{"compound": "Y3ZrAs4", "space_group": "Cmmm", "method": "PET-OMat-S (machine-learned potential)", "remark": "without LO-TO splitting", "top optical phonon [cm-1]": 220}
{"compound": "InPdSr", "space_group": "P-62m", "method": "DFT (r2SCAN)", "remark": "without LO-TO splitting", "top optical phonon [cm-1]": 146}
{"compound": "AlCo2Fe", "space_group": "P4/mmm", "method": "MACE-MPA-0 (machine-learned potential)", "remark": "without LO-TO splitting", "top optical phonon [cm-1]": 347}
{"compound": "Ge2LaTa2", "space_group": "I4/mmm", "method": "PET-OMAD-S (machine-learned potential)", "remark": "without LO-TO splitting", "top optical phonon [cm-1]": 216}
{"compound": "NbPtTi2", "space_group": "Ama2", "method": "MACE-MPA-0 (machine-learned potential)", "remark": "without LO-TO splitting", "top optical phonon [cm-1]": 312}
{"compound": "lithium hexafluoromolybdate(IV) (Li2MoF6)", "space_group": "P312", "method": "MACE-MPA-0 (machine-learned potential)", "remark": "without LO-TO splitting", "top optical phonon [cm-1]": 551}
{"compound": "CaO4Zn3", "space_group": "Cm", "method": "DFT (PBEsol)", "remark": "without LO-TO splitting", "top optical phonon [cm-1]": 536}
{"compound": "AlCu6Ti", "space_group": "Pmm2", "method": "PET-OMat-S (machine-learned potential)", "remark": "without LO-TO splitting", "top optical phonon [cm-1]": 284}
{"compound": "CNORb", "space_group": "R3m", "method": "vdW-DF2", "remark": "without LO-TO splitting", "top optical phonon [cm-1]": 2151}
{"compound": "Co4Ge3Ti", "space_group": "I4/mmm", "method": "PET-OMat-S (machine-learned potential)", "remark": "without LO-TO splitting", "top optical phonon [cm-1]": 270}
{"compound": "TaRh2Al", "space_group": "P4/mmm", "method": "BEEF-vdW", "remark": "without LO-TO splitting", "top optical phonon [cm-1]": 326}
{"compound": "CuNi6Ru", "space_group": "P4/mmm", "method": "MACE-MPA-0 (machine-learned potential)", "remark": "without LO-TO splitting", "top optical phonon [cm-1]": 239}